{"compound": "gas-phase reaction In(NMe2)3 → In(NMe2)2 + NMe2", "method": "a collision-limit estimate on CCSD(T)//PBE0-D3(BJ)", "remark": "not checked against measurements; the program warned about an electronic state", "log10 k∞ (s⁻¹), upper bound, 300 °C": -1.0, "log10 k∞ (s⁻¹), upper bound, 400 °C": 2.2}
{"compound": "Al,Mo-codoped polar orthorhombic Hf0.5Zr0.5O2 (Pca2₁) with 12.5% Al and 6.25% Mo on the cation sites", "system": "unstressed, one Hf13Zr13Al4Mo2O64 SQS, +P to −P along the lowest unconstrained path located, 32 f.u. switched", "method": "r2SCAN+rVV10", "remark": "not checked against measurements; the saddle is unconfirmed", "polarization reversal barrier [meV per formula unit]": 3.0}
{"compound": "H-covered Ge(110) with one adatom bound to each topmost Ge", "system": "etch step (*Ge)(*GeH)2Ge• + XeF2(g) → (*Ge)(*GeH)2GeF + XeF(g) (the dangling bond taking F from XeF2), lateral cell size: 1.36 nm²", "method": "RPBE//r2SCAN+rVV10", "remark": "not checked against measurements; other bonds change too", "ΔE_rxn with reactants and products at infinite separation [eV]": -2.04, "energy of the adsorbed products relative to the separated reactants [eV]": -4.12, "desorption energy E_des of the volatile product [eV]": 2.08}
{"compound": "a (110) superlattice of rock-salt MgO and ZnO", "system": "2 and 1 cation planes in turn, stress-free, space group Immm, pseudocubic axes a ≤ b, single domain at 0 K and fixed strain", "method": "DFT (LDA)", "remark": "not checked against measurements; r2SCAN+rVV10 misses the rise in permittivity seen in real (Be,Mg)O films", "out-of-plane εr between E = ±1 MV/cm": 12.2, "induced polarization P_ind (1 MV/cm, E ⊥ layers) [μC/cm²]": 0.99, "energy-storage density W at E = 1 MV/cm (E ⊥ layers) [J/cm³]": 0.50}
{"compound": "structurally distorted (100)-oriented cubic TaN with a bare surface", "system": "C atom (bonded to H, 2 C and Mg; one of 4 alike) of intact adsorbed MgCp2, surface coverage 0.65 nm⁻²", "method": "r2SCAN+rVV10", "remark": "the thin slab distorts; the surface is metastable, as it has a lower form; partly dissociated, with a bond stretched by over 18%", "internuclear distance of the carbon-hydrogen bond [Å]": 1.08, "lower end of the C–C bond-length range [Å]": 1.41, "maximum C–C bond length [Å]": 1.42, "internuclear distance of the carbon-magnesium bond [Å]": 2.36, "vertical distance above the highest heavy atom of the adsorbate-free surface [Å]": 3.4}
{"compound": "hydroxylated α-Al2O3(0001) with 15.3 bridging OH per nm²", "system": "reaction O-H* + SiBr4 → O-SiBr3* + HBr (first ligand exchange), computational cell spanning 1.37 nm^2", "method": "transition-state theory on rev-vdW-DF2//r2SCAN+rVV10", "remark": "r2SCAN+rVV10 missed its lab check on barriers", "decadic logarithm of the unimolecular rate constant (s⁻¹) for reaction of the adsorbed complex at 300 °C": 4.8, "decadic logarithm of the unimolecular rate constant (s⁻¹) for reaction of the adsorbed complex at 400 °C": 5.9}
{"compound": "aqueous-phase attack of the NH2O⁻ ion that cleaves the Si–N bond of SiF3-N(SiH3)2 (a cluster representing silicon nitride)", "system": "associative pathway, 3 additional explicit waters, etchant concentration 1 mol/L", "method": "r2SCAN-D4/SMD//B3LYP-D4", "remark": "this method missed its lab check; ωB97M-V's Si-N barriers are far below those from measured etch rates", "Δ‡G at 25 °C (greatest increase from the reactants or any preceding local minimum) [kJ mol⁻¹]": 41.4, "lg(k/s⁻¹) per bond from Eyring theory at 25 °C and c(etchant) = 1 mol/L": 5.5}
{"compound": "beta-gallium sesquioxide", "space_group": "C2/m", "system": "complex of a H interstitial and a Li-for-Ga substitution (H_{i}–Li_{Ga}), charge 0, at a 4-fold site of Ga, C1 symmetry, atom: the defect's Li, with 4 O and 1 H as neighbours", "method": "DFT (r2SCAN)", "remark": "a nearby empty level may soften the modes too much", "Einstein frequency along the stiffest axis (all other atoms fixed) [cm-1]": 615, "ν̃_E (intermediate-stiffness axis, all other atoms fixed) [cm-1]": 505, "Einstein wavenumber along the softest principal axis (all other atoms fixed) [cm-1]": 411}